First-principles data

At the DFT (r2SCAN) level, the (1 1 1) surface of pyrochlore Rh<sub>2</sub>Tl<sub>2</sub>O<sub>7</sub> (slab: large) shows a r2SCAN-calculated adsorption energy E<sub>ads</sub> for OH of 0.45 eV, a r2SCAN-calculated adsorption energy E<sub>ads</sub> for OOH of 3.39 eV and a r2SCAN adsorption energy difference (OH minus OOH) of -2.94 eV.
At the DFT (r2SCAN) level, the (10-12) surface of TiBeSi in P63/mmc shows a r2SCAN-calculated adsorption energy E<sub>ads</sub> for OH of -2.33 eV, a r2SCAN-calculated chlorine adsorption energy ΔE_Cl of -2.49 eV and an E<sub>ads</sub>(Cl) − E<sub>ads</sub>(OH) (r²SCAN) of -0.16 eV.
At the DFT (r2SCAN) level, the (0 0 1) surface of Hf<sub>2</sub>Sc<sub>3</sub>N<sub>5</sub> in I4/mmm, no. 139 (slab: large) shows a r2SCAN-calculated adsorption energy E<sub>ads</sub> for OH of -1.40 eV.
According to DFT (r2SCAN), the (1 1 0) surface of PtPd<sub>2</sub>S in Cmcm, no. 63 (slab: large) has a r2SCAN-calculated adsorption energy E<sub>ads</sub> for OH of 0.60 eV.
According to DFT (r2SCAN), the (1 2 1) surface of AuPd<sub>3</sub>S<sub>4</sub> in P4<sub>2</sub>/m, no. 84 (slab: large) has a r2SCAN-calculated adsorption energy E<sub>ads</sub> for OH of -0.06 eV, a r2SCAN-calculated adsorption energy E<sub>ads</sub> for OOH of 3.17 eV and a r2SCAN adsorption energy difference (OH minus OOH) of -3.23 eV.
According to DFT (r2SCAN), the (0001) surface of PtTi4Te8 in P-3m1 (slab: large) has a r2SCAN-calculated adsorption energy E<sub>ads</sub> for OH of -0.12 eV.
At the DFT (r2SCAN) level, the (0 1 0) surface of RuPdSbTe<sub>3</sub> in Pca2<sub>1</sub>, no. 29 shows a r2SCAN-calculated adsorption energy E<sub>ads</sub> for OH of 0.23 eV, a r2SCAN-calculated adsorption energy E<sub>ads</sub> for OOH of 3.74 eV and a r2SCAN adsorption energy difference (OH minus OOH) of -3.51 eV.
According to DFT (r2SCAN), the (0 0 1) surface of Rh<sub>4</sub>Ga<sub>3</sub>Ni<sub>4</sub>LiO<sub>16</sub> in P-4m2, no. 115 (slab: large) has a r2SCAN-calculated adsorption energy E<sub>ads</sub> for OH of -0.08 eV, a r2SCAN-calculated adsorption energy E<sub>ads</sub> for OOH of 2.71 eV and a r2SCAN adsorption energy difference (OH minus OOH) of -2.8 eV.
At the DFT (r2SCAN) level, the (021) surface of Pt3AuS4 in Cmmm (slab: large) shows a r2SCAN-calculated adsorption energy E<sub>ads</sub> for OH of 0.20 eV.